Relaxed structures from a DFT study of an N vacancy near the interface of HfO2 on GaN(0001)

They can include metastable forms and reference structures, such as a clean host or a free molecule. Learned potentials proposed many of the starting structures, and made any amorphous part.

A periodic cell (Ga75H4Hf36N74O73, charge +1), relaxed in r2SCAN:
262
Lattice="11.4785 0 0 -0.4415 11.47 0 0.3635 -0.1144 23.3649" pbc="T T T"
N 6.725 0.419 0.078
N 8.956 2.603 0.079
N 5.783 3.377 0.08
N 2.571 3.975 0.111
N 10.985 4.726 0.148
N 4.899 6.379 0.115
N 1.841 7.026 0.131
N 10.257 7.873 0.096
N 1.004 10.253 0.112
N 0.574 1.588 0.182
N 7.006 8.635 0.204
N 4.172 9.346 0.214
N 8.017 5.638 0.269
N 9.335 10.925 0.326
N 3.676 0.977 0.368
Ga 4.376 4.568 0.714
Ga 0.564 8.429 0.686
Ga 8.822 9.076 0.712
Ga 8.489 0.847 0.775
Ga 10.739 2.912 0.809
Ga 7.552 3.788 0.774
Ga 1.268 5.264 0.79
Ga 9.842 6.109 0.819
Ga 5.848 10.079 0.835
Ga 2.807 10.594 0.757
Ga 5.401 1.627 0.866
Ga 2.251 2.201 0.889
Ga 6.635 6.86 0.937
Ga 3.562 7.605 0.877
Ga -0.332 11.386 0.981
N 8.476 0.762 2.748
N 4.449 4.574 2.719
N 0.521 8.392 2.709
N 8.891 9.134 2.726
N 5.387 1.541 2.802
N 2.275 2.257 2.83
N 10.684 3.002 2.786
N 7.583 3.816 2.752
N 1.363 5.318 2.762
N 9.784 6.104 2.784
N 6.671 6.856 2.847
N 3.584 7.62 2.815
N 5.835 9.975 2.795
N 2.738 10.667 2.761
N -0.367 11.413 2.885
Ga 6.72 0.274 3.421
Ga 3.618 0.981 3.399
Ga 8.908 2.535 3.402
Ga 5.803 3.336 3.388
Ga 2.704 4.058 3.396
Ga 11.09 4.799 3.403
Ga 8.025 5.588 3.423
Ga 4.895 6.332 3.42
Ga 1.806 7.102 3.378
Ga 10.232 7.895 3.366
Ga 7.137 8.664 3.404
Ga 4.068 9.418 3.394
Ga 0.992 10.141 3.405
Ga 9.313 10.913 3.404
Ga 0.511 1.749 3.456
N 5.81 3.312 5.348
N 6.71 0.239 5.369
N 3.608 0.991 5.357
N 0.503 1.757 5.402
N 8.905 2.526 5.371
N 2.709 4.067 5.362
N 11.096 4.815 5.375
N 8.02 5.595 5.382
N 4.916 6.355 5.373
N 1.822 7.111 5.372
N 10.232 7.886 5.376
N 7.143 8.647 5.369
N 4.057 9.405 5.359
N 0.963 10.159 5.391
N 9.33 10.924 5.366
Ga 8.467 0.739 6.01
Ga 5.38 1.513 5.965
Ga 2.281 2.27 5.976
Ga 10.663 3.037 6.028
Ga 7.58 3.803 5.99
Ga 4.481 4.572 5.986
Ga 1.378 5.323 6.003
Ga 9.786 6.095 6.005
Ga 6.684 6.87 6.004
Ga 3.598 7.632 5.993
Ga 0.513 8.384 5.95
Ga 8.896 9.155 6.018
Ga 5.82 9.922 5.994
Ga 2.743 10.678 5.987
Ga 11.093 11.439 5.99
N 5.385 1.491 7.907
N 2.278 2.276 7.924
N 7.59 3.798 7.945
N 4.487 4.575 7.931
N 5.813 9.911 7.948
N 2.716 10.665 7.938
N 11.102 11.425 7.948
N 8.474 0.718 7.966
N 10.675 3.038 8.005
N 1.37 5.358 7.973
N 9.787 6.104 7.976
N 6.672 6.877 7.97
N 3.562 7.636 7.957
N 8.915 9.151 7.983
Ga 3.619 1.009 8.538
Ga 5.807 3.274 8.533
Ga 2.731 4.056 8.549
Ga 6.695 0.218 8.589
Ga 0.54 1.745 8.599
Ga 8.893 2.501 8.588
Ga 11.097 4.835 8.649
Ga 7.99 5.589 8.59
Ga 4.899 6.352 8.601
Ga 1.803 7.144 8.601
Ga 7.122 8.659 8.645
Ga 4.056 9.411 8.599
Ga 0.954 10.176 8.564
Ga 10.145 7.857 8.683
Ga 9.354 10.931 8.652
N 6.699 0.201 10.533
N 3.639 1.006 10.456
N 5.812 3.256 10.456
N 2.761 4.036 10.481
N 7.979 5.585 10.535
N 4.034 9.415 10.547
N 0.934 10.181 10.485
N 0.565 1.755 10.567
N 8.891 2.478 10.555
N 4.876 6.356 10.562
N 1.79 7.123 10.573
N 10.191 7.875 10.61
N 7.12 8.678 10.593
N 9.375 10.93 10.611
N 11.103 4.85 10.653
Ga 2.369 2.265 11.135
Ga 10.671 3.018 11.081
Ga 7.545 3.777 11.059
Ga 4.525 4.527 11.129
Ga 1.467 5.275 11.141
Ga 0.469 8.445 11.141
Ga 2.715 10.716 11.085
Ga 8.437 0.669 11.184
Ga 5.394 1.494 11.16
Ga 6.667 6.892 11.155
Ga 3.567 7.658 11.195
Ga 11.575 -0.023 11.262
Ga 9.699 6.1 11.313
Ga 5.771 9.943 11.281
Ga 8.872 9.164 11.362
O 10.592 2.795 12.928
O 7.513 3.67 12.922
O 4.81 4.221 12.946
O 2.07 5.274 12.939
H 8.88 9.227 12.908
O 2.492 11.027 12.858
O 5.358 1.284 12.958
O 2.499 2.391 13.02
O 6.411 6.896 12.989
O 0.619 8.625 12.998
O 0.327 0.079 13.123
O 8.301 0.604 13.102
O 9.248 6.24 13.076
O 3.384 7.868 13.07
O 5.628 9.924 13.133
Hf 8.812 2.465 13.916
Hf 1.532 7.043 13.901
Hf 0.692 1.933 13.995
Hf 6.455 5.099 14.097
Hf 3.917 0.828 14.168
Hf 5.136 8.039 14.187
Hf 3.358 4.345 14.346
Hf 1.229 10.197 14.347
O 4.71 6.032 14.613
O 11.439 5.979 14.679
Hf 6.882 11.083 14.652
Hf 9.433 6.188 15.022
O 6.82 9.001 14.97
O 8.943 4.106 15.06
O 1.877 0.803 15.152
O 1.485 3.416 15.196
O 3.088 10.445 15.159
O 10.461 1.843 15.369
O 2.422 5.916 15.426
O 5.561 0.396 15.546
O 7.752 1.7 15.526
O 3.975 2.538 15.451
O 1.455 8.284 15.479
O 7.435 6.328 15.578
O 6.032 4.095 15.779
O 11.328 10.163 15.804
O 8.552 10.722 15.87
O 4.296 8.377 16.112
O 9.699 7.94 16.231
Hf 0.7 4.949 16.331
Hf 10.712 0.179 16.682
Hf 6.009 2.224 16.708
Hf 7.835 8.835 16.654
Hf 9.369 3.14 16.915
O 9.99 5.263 16.857
Hf 4.193 10.388 16.854
Hf 2.525 2.215 17.047
Hf 2.987 7.127 17.008
O 6.243 10.18 17.115
Hf 0.002 8.593 17.188
O 4.656 5.859 17.308
O 2.432 4.351 17.365
Hf 6.682 5.463 17.424
O 0.731 6.598 17.512
O 0.847 1.204 17.55
O 7.539 3.451 17.592
O 11.39 3.603 17.613
O 3.555 0.516 17.704
O 6.895 7.508 17.91
O 2.068 8.91 17.859
O 9.802 1.435 18.046
O 4.431 2.831 18.101
O 10.649 10.209 18.201
O 6.124 0.925 18.353
O 8.209 9.579 18.658
Hf 3.831 4.732 18.802
O 8.426 5.805 18.811
O 4.439 9.833 18.842
Hf 10.401 5.625 18.861
O 3.078 6.726 19.073
O 10.439 7.658 19.118
Hf 11.532 2.262 19.196
Hf 6.39 10.573 19.152
O 2.142 2.715 19.323
O 5.872 4.853 19.251
Hf 4.323 1.148 19.626
O 10.065 3.72 19.632
Hf 7.923 7.593 19.712
Hf 2.862 8.939 19.713
Hf 9.651 10.485 19.953
O 11.406 0.572 20.322
O 2.355 10.736 20.346
O 8.364 0.172 20.427
O 6.451 8.929 20.436
O 5.712 0.056 20.739
O 5.541 2.509 20.696
O 1.36 5.126 20.718
O 1.355 7.907 20.839
O 3.902 4.708 20.957
O 9.045 8.752 21.002
O 10.064 5.903 21.069
O 4.006 7.932 21.125
Hf 6.157 4.412 21.161
O 6.899 6.465 21.174
O 11.174 9.87 21.247
O 2.959 1.493 21.342
O 11.676 2.864 21.29
O 7.932 3.418 21.268
Hf 10.846 7.837 21.293
Hf 2.143 3.352 21.43
Hf 2.638 6.445 21.409
Hf 7.091 1.336 21.489
Hf 1.448 -0.049 21.615
Hf 9.986 3.928 21.664
Hf 5.789 8.029 22.051
H 8.279 5.761 22.642
H 3.992 0.967 22.714
H 9.806 10.811 22.679

A periodic cell (Ga75H4Hf36N74O73, charge +2, net moment 1 μB), relaxed in r2SCAN:
262
Lattice="11.4785 0 0 -0.4415 11.47 0 0.3635 -0.1144 23.3649" pbc="T T T"
N 6.721 0.419 0.077
N 8.95 2.604 0.075
N 5.779 3.378 0.079
N 2.568 3.974 0.108
N 10.981 4.725 0.142
N 4.897 6.377 0.113
N 1.839 7.027 0.131
N 10.255 7.874 0.097
N 1 10.254 0.116
N 0.569 1.59 0.177
N 7.001 8.635 0.202
N 4.17 9.347 0.212
N 8.012 5.637 0.263
N 9.329 10.928 0.319
N 3.672 0.98 0.362
Ga 4.371 4.568 0.708
Ga 0.563 8.43 0.673
Ga 8.815 9.079 0.693
Ga 2.808 10.597 0.743
Ga 8.484 0.848 0.769
Ga 10.733 2.913 0.8
Ga 7.548 3.788 0.768
Ga 1.263 5.261 0.776
Ga 9.837 6.106 0.804
Ga 5.845 10.08 0.828
Ga 5.397 1.628 0.859
Ga 2.247 2.202 0.882
Ga 6.631 6.859 0.931
Ga 3.563 7.605 0.865
Ga -0.341 11.389 0.971
N 8.471 0.762 2.745
N 7.579 3.815 2.749
N 4.446 4.573 2.717
N 0.518 8.392 2.719
N 8.881 9.139 2.715
N 5.385 1.541 2.798
N 2.271 2.255 2.827
N 10.678 3.004 2.782
N 1.359 5.311 2.755
N 9.777 6.098 2.774
N 6.669 6.855 2.844
N 3.587 7.62 2.808
N 5.831 9.976 2.792
N 2.741 10.671 2.753
N -0.376 11.419 2.878
Ga 1.815 7.088 3.341
Ga 10.209 7.891 3.325
Ga 6.716 0.274 3.414
Ga 3.618 0.985 3.39
Ga 0.506 1.754 3.446
Ga 8.903 2.535 3.394
Ga 5.8 3.335 3.379
Ga 2.702 4.054 3.387
Ga 11.084 4.798 3.392
Ga 8.019 5.585 3.414
Ga 4.895 6.329 3.412
Ga 7.13 8.665 3.394
Ga 4.067 9.418 3.382
Ga 0.993 10.161 3.367
Ga 9.305 10.915 3.394
N 5.807 3.311 5.343
N 6.706 0.238 5.365
N 3.606 0.99 5.352
N 0.499 1.76 5.398
N 8.902 2.524 5.368
N 2.707 4.064 5.359
N 11.093 4.817 5.371
N 8.017 5.593 5.379
N 4.914 6.352 5.37
N 1.829 7.099 5.36
N 10.209 7.881 5.358
N 7.137 8.646 5.366
N 4.052 9.402 5.354
N 0.961 10.175 5.377
N 9.326 10.922 5.362
Ga 0.505 8.384 5.738
Ga 11.523 -0.023 5.976
Ga 8.462 0.74 6.005
Ga 5.38 1.513 5.955
Ga 2.279 2.267 5.967
Ga 10.656 3.039 6.02
Ga 7.575 3.799 5.981
Ga 4.479 4.569 5.979
Ga 1.374 5.314 5.99
Ga 9.779 6.09 5.996
Ga 6.682 6.868 5.995
Ga 3.602 7.631 5.979
Ga 8.885 9.158 6.009
Ga 5.816 9.923 5.987
Ga 2.745 10.68 5.971
N 11.525 -0.025 7.94
N 5.389 1.49 7.901
N 2.275 2.264 7.919
N 7.586 3.79 7.939
N 4.486 4.571 7.929
N 5.801 9.912 7.944
N 2.724 10.668 7.928
N 8.471 0.715 7.964
N 10.666 3.049 8.001
N 1.368 5.333 7.968
N 9.783 6.097 7.973
N 6.679 6.875 7.967
N 3.578 7.633 7.95
N 8.9 9.158 7.981
Ga 3.634 1.021 8.538
Ga 5.806 3.27 8.535
Ga 6.694 0.218 8.592
Ga 0.526 1.774 8.601
Ga 8.887 2.496 8.588
Ga 2.741 4.027 8.554
Ga 7.976 5.568 8.591
Ga 4.923 6.338 8.605
Ga 7.095 8.663 8.649
Ga 4.054 9.41 8.608
Ga 0.987 10.35 8.617
Ga 11.091 4.833 8.663
Ga 1.936 7.007 8.671
Ga 9.991 7.817 8.745
Ga 9.342 10.935 8.665
N 6.695 0.197 10.533
N 3.637 0.998 10.452
N 5.807 3.252 10.455
N 2.76 4.027 10.483
N 7.978 5.578 10.534
N 0.933 10.186 10.495
N 0.559 1.752 10.564
N 8.887 2.473 10.551
N 4.875 6.349 10.562
N 1.798 7.107 10.587
N 10.18 7.867 10.632
N 7.118 8.674 10.596
N 4.031 9.407 10.55
N 9.37 10.925 10.62
N 11.101 4.846 10.662
Ga 2.365 2.253 11.144
Ga 10.662 3.01 11.091
Ga 7.541 3.769 11.066
Ga 4.524 4.52 11.143
Ga 0.469 8.439 11.131
Ga 2.729 10.713 11.106
Ga 8.428 0.669 11.197
Ga 5.392 1.491 11.165
Ga 1.463 5.247 11.175
Ga 6.668 6.886 11.164
Ga 3.583 7.654 11.222
Ga 11.56 -0.018 11.285
Ga 9.691 6.079 11.34
Ga 5.77 9.943 11.293
Ga 8.859 9.169 11.387
O 10.587 2.792 12.931
O 7.513 3.661 12.921
O 2.079 5.273 12.95
H 8.873 9.224 12.931
O 2.482 11.027 12.864
O 5.345 1.28 12.957
O 2.491 2.381 13.019
O 4.813 4.22 12.954
O 6.408 6.89 12.989
O 0.622 8.62 12.981
O 0.317 0.08 13.132
O 8.294 0.604 13.108
O 9.226 6.231 13.089
O 3.385 7.865 13.079
O 5.621 9.919 13.136
Hf 8.809 2.461 13.934
Hf 1.527 7.043 13.909
Hf 0.691 1.94 14.009
Hf 6.473 5.096 14.107
Hf 3.911 0.829 14.178
Hf 5.14 8.036 14.2
Hf 3.378 4.352 14.373
Hf 1.222 10.196 14.355
O 4.72 6.031 14.622
O 11.436 5.975 14.673
Hf 6.88 11.083 14.672
Hf 9.431 6.189 15.038
O 6.824 8.999 14.969
O 8.913 4.111 15.068
O 1.871 0.801 15.155
O 1.489 3.422 15.194
O 3.08 10.445 15.161
O 10.455 1.853 15.376
O 2.424 5.926 15.429
O 5.552 0.398 15.549
O 7.747 1.693 15.535
O 3.97 2.537 15.457
O 1.441 8.29 15.475
O 7.433 6.337 15.586
O 6.022 4.095 15.78
O 11.32 10.165 15.807
O 8.552 10.72 15.873
O 4.292 8.377 16.114
O 9.699 7.939 16.238
Hf 0.702 4.949 16.332
Hf 10.707 0.179 16.688
Hf 6.003 2.224 16.717
Hf 7.832 8.829 16.658
Hf 9.364 3.144 16.929
O 9.996 5.258 16.855
Hf 4.188 10.388 16.856
Hf 2.987 7.125 17.02
Hf 2.52 2.214 17.059
O 6.243 10.184 17.106
Hf 0.001 8.597 17.195
O 4.654 5.863 17.315
O 2.44 4.356 17.355
Hf 6.677 5.466 17.431
O 0.731 6.599 17.513
O 0.844 1.201 17.555
O 7.531 3.453 17.596
O 11.398 3.602 17.612
O 3.552 0.516 17.708
O 6.885 7.512 17.917
O 2.07 8.911 17.86
O 9.796 1.438 18.051
O 4.427 2.828 18.108
O 10.647 10.212 18.204
O 6.124 0.925 18.356
O 8.21 9.578 18.656
Hf 3.831 4.726 18.804
O 8.431 5.813 18.8
O 4.442 9.832 18.841
Hf 10.407 5.632 18.861
O 3.073 6.723 19.083
O 10.447 7.664 19.119
Hf 6.393 10.573 19.148
Hf 11.526 2.264 19.196
O 2.131 2.731 19.32
O 5.869 4.851 19.254
Hf 4.323 1.138 19.632
O 10.057 3.724 19.62
Hf 7.924 7.593 19.713
Hf 2.863 8.945 19.715
Hf 9.649 10.486 19.955
O 11.408 0.573 20.321
O 2.361 10.744 20.346
O 8.364 0.171 20.424
O 6.453 8.931 20.435
O 5.713 0.051 20.739
O 5.539 2.505 20.699
O 1.344 5.135 20.722
O 1.356 7.917 20.84
O 3.893 4.706 20.956
O 9.044 8.752 21.003
O 10.057 5.907 21.064
O 4.004 7.938 21.127
Hf 6.152 4.408 21.164
O 6.897 6.464 21.172
O 11.173 9.872 21.25
O 2.953 1.5 21.338
O 11.665 2.867 21.286
O 7.928 3.418 21.266
Hf 10.847 7.839 21.287
Hf 2.134 3.357 21.424
Hf 2.635 6.447 21.399
Hf 7.091 1.333 21.486
Hf 1.446 -0.045 21.609
Hf 9.977 3.931 21.653
Hf 5.789 8.028 22.041
H 8.271 5.76 22.636
H 3.987 0.975 22.708
H 9.801 10.82 22.672

A periodic cell (Ga75H4Hf36N74O73, charge +3), relaxed in r2SCAN:
262
Lattice="11.4785 0 0 -0.4415 11.47 0 0.3635 -0.1144 23.3649" pbc="T T T"
N 6.72 0.42 0.076
N 8.947 2.606 0.073
N 5.777 3.382 0.079
N 2.567 3.975 0.107
N 10.98 4.726 0.137
N 4.897 6.377 0.112
N 1.838 7.03 0.138
N 10.257 7.876 0.1
N 0.999 10.255 0.125
N 0.567 1.593 0.172
N 6.999 8.636 0.201
N 4.171 9.349 0.211
N 8.01 5.639 0.258
N 9.326 10.931 0.313
N 3.671 0.983 0.356
Ga 4.368 4.57 0.703
Ga 0.564 8.432 0.664
Ga 8.811 9.083 0.677
Ga 2.811 10.6 0.731
Ga 8.482 0.851 0.764
Ga 10.729 2.915 0.79
Ga 7.547 3.79 0.762
Ga 1.26 5.259 0.767
Ga 9.834 6.104 0.791
Ga 5.845 10.083 0.822
Ga 5.396 1.63 0.852
Ga 2.245 2.203 0.875
Ga 6.631 6.86 0.927
Ga 3.566 7.608 0.856
Ga -0.348 11.395 0.961
N 8.47 0.764 2.742
N 7.577 3.815 2.747
N 4.445 4.574 2.716
N 1.358 5.303 2.749
N 0.517 8.393 2.748
N 8.873 9.146 2.705
N 2.748 10.676 2.746
N 5.386 1.542 2.794
N 2.27 2.254 2.824
N 10.676 3.007 2.778
N 9.773 6.093 2.765
N 6.671 6.856 2.842
N 3.594 7.62 2.803
N 5.83 9.978 2.791
N -0.383 11.426 2.872
Ga 1.831 7.072 3.312
Ga 10.185 7.887 3.293
Ga 0.998 10.187 3.336
Ga 6.716 0.276 3.407
Ga 3.622 0.989 3.381
Ga 0.503 1.76 3.438
Ga 8.902 2.535 3.387
Ga 5.8 3.336 3.371
Ga 2.703 4.05 3.379
Ga 11.082 4.798 3.383
Ga 8.016 5.582 3.408
Ga 4.899 6.327 3.405
Ga 7.126 8.667 3.387
Ga 4.069 9.419 3.373
Ga 9.301 10.917 3.386
N 3.608 0.99 5.349
N 5.807 3.31 5.339
N 10.195 7.879 5.348
N 6.707 0.237 5.362
N 0.497 1.764 5.395
N 8.902 2.523 5.365
N 2.707 4.062 5.357
N 11.093 4.821 5.37
N 8.018 5.592 5.377
N 4.916 6.351 5.369
N 1.835 7.092 5.355
N 7.136 8.647 5.365
N 4.05 9.401 5.353
N 0.961 10.186 5.37
N 9.325 10.921 5.361
Ga 0.501 8.385 5.529
Ga 5.382 1.514 5.945
Ga 11.518 -0.018 5.963
Ga 8.461 0.74 6.001
Ga 2.278 2.264 5.955
Ga 10.652 3.043 6.011
Ga 7.574 3.797 5.971
Ga 4.48 4.567 5.971
Ga 1.375 5.309 5.979
Ga 9.778 6.09 5.987
Ga 6.685 6.868 5.984
Ga 3.605 7.629 5.965
Ga 8.882 9.16 6.001
Ga 5.814 9.925 5.979
Ga 2.747 10.681 5.956
N 11.511 -0.007 7.934
N 5.399 1.492 7.894
N 2.273 2.248 7.913
N 7.584 3.782 7.932
N 4.487 4.568 7.927
N 3.592 7.63 7.946
N 5.789 9.916 7.941
N 2.732 10.667 7.919
N 8.473 0.711 7.963
N 10.658 3.066 7.997
N 1.37 5.314 7.966
N 9.786 6.098 7.974
N 6.694 6.876 7.963
N 8.894 9.163 7.981
Ga 3.659 1.032 8.535
Ga 5.81 3.267 8.536
Ga 6.698 0.218 8.594
Ga 0.511 1.808 8.6
Ga 8.885 2.492 8.589
Ga 2.755 3.991 8.557
Ga 7.967 5.544 8.59
Ga 4.958 6.324 8.605
Ga 4.053 9.409 8.62
Ga 11.089 4.837 8.68
Ga 2.104 6.844 8.749
Ga 7.068 8.674 8.651
Ga 1.031 10.553 8.674
Ga 9.336 10.938 8.679
Ga 9.815 7.772 8.815
N 3.636 0.988 10.446
N 6.695 0.193 10.533
N 8.886 2.468 10.548
N 5.806 3.249 10.454
N 2.76 4.019 10.485
N 7.981 5.573 10.531
N 0.934 10.184 10.493
N 0.556 1.746 10.559
N 4.876 6.344 10.559
N 1.806 7.092 10.593
N 10.172 7.858 10.65
N 7.121 8.67 10.597
N 4.033 9.399 10.555
N 9.367 10.921 10.63
N 11.102 4.841 10.675
Ga 10.657 3.001 11.1
Ga 7.539 3.76 11.071
Ga 0.471 8.432 11.122
Ga 2.745 10.706 11.126
Ga 8.423 0.67 11.211
Ga 5.392 1.489 11.168
Ga 2.365 2.241 11.15
Ga 4.525 4.513 11.158
Ga 1.462 5.22 11.21
Ga 6.671 6.881 11.171
Ga 3.6 7.652 11.25
Ga 11.549 -0.015 11.307
Ga 5.774 9.944 11.305
Ga 9.687 6.059 11.368
Ga 8.85 9.175 11.414
O 10.585 2.788 12.934
O 7.518 3.653 12.92
O 2.475 11.024 12.868
O 5.334 1.277 12.954
O 2.485 2.365 13.014
O 4.82 4.224 12.963
O 2.097 5.273 12.961
O 6.407 6.886 12.988
O 0.628 8.614 12.961
H 8.869 9.221 12.954
O 0.309 0.079 13.14
O 8.29 0.606 13.115
O 9.204 6.224 13.102
O 3.389 7.864 13.089
O 5.619 9.915 13.14
Hf 1.527 7.041 13.917
Hf 0.693 1.947 14.021
Hf 8.811 2.457 13.951
Hf 6.5 5.095 14.115
Hf 3.907 0.829 14.186
Hf 5.146 8.034 14.216
Hf 3.411 4.361 14.408
Hf 1.218 10.194 14.363
O 4.738 6.035 14.634
O 11.436 5.97 14.665
Hf 6.881 11.082 14.693
O 6.831 8.996 14.968
O 8.884 4.118 15.075
Hf 9.435 6.193 15.056
O 1.868 0.799 15.159
O 1.499 3.428 15.186
O 3.076 10.445 15.164
O 10.452 1.865 15.383
O 2.431 5.937 15.431
O 7.747 1.689 15.547
O 3.969 2.533 15.465
O 1.432 8.296 15.471
O 5.548 0.401 15.55
O 7.435 6.347 15.596
O 6.009 4.095 15.776
O 11.316 10.167 15.811
O 8.555 10.718 15.877
O 4.29 8.378 16.118
O 9.701 7.937 16.246
Hf 0.708 4.947 16.33
Hf 10.705 0.181 16.695
Hf 5.999 2.224 16.725
Hf 7.833 8.822 16.664
Hf 9.359 3.148 16.942
O 10.006 5.255 16.852
Hf 4.186 10.389 16.858
Hf 2.987 7.125 17.032
Hf 2.518 2.212 17.07
O 6.246 10.19 17.096
Hf 0.005 8.602 17.204
O 2.45 4.357 17.344
O 4.65 5.865 17.32
Hf 6.672 5.472 17.437
O 0.737 6.6 17.508
O 0.842 1.198 17.559
O 7.522 3.46 17.597
O 11.408 3.6 17.607
O 3.551 0.514 17.714
O 6.875 7.516 17.924
O 2.072 8.913 17.863
O 9.792 1.443 18.054
O 4.426 2.825 18.114
O 10.647 10.217 18.207
O 6.125 0.923 18.358
O 8.212 9.575 18.656
Hf 3.829 4.721 18.808
O 8.438 5.824 18.788
O 4.446 9.832 18.84
Hf 10.414 5.64 18.859
O 3.069 6.72 19.093
O 10.469 7.671 19.119
Hf 6.397 10.574 19.144
Hf 11.522 2.267 19.195
O 2.124 2.748 19.317
O 5.866 4.854 19.258
Hf 4.327 1.131 19.639
O 10.05 3.73 19.607
Hf 7.921 7.592 19.718
Hf 2.867 8.949 19.72
Hf 9.65 10.487 19.958
O 11.412 0.572 20.319
O 8.367 0.171 20.422
O 6.455 8.934 20.435
O 2.371 10.749 20.351
O 5.718 0.047 20.741
O 5.538 2.502 20.703
O 1.332 5.144 20.727
O 1.361 7.927 20.847
O 3.886 4.704 20.957
O 9.047 8.751 21.003
O 10.05 5.912 21.057
O 4.005 7.94 21.128
Hf 6.148 4.405 21.166
O 6.896 6.464 21.173
O 2.947 1.507 21.331
O 11.656 2.87 21.28
O 7.926 3.419 21.263
Hf 10.851 7.841 21.283
O 11.172 9.874 21.256
Hf 2.125 3.361 21.42
Hf 2.634 6.448 21.395
Hf 7.094 1.332 21.482
Hf 1.445 -0.041 21.604
Hf 9.969 3.935 21.642
Hf 5.791 8.029 22.037
H 8.263 5.762 22.631
H 3.986 0.981 22.702
H 9.799 10.829 22.666
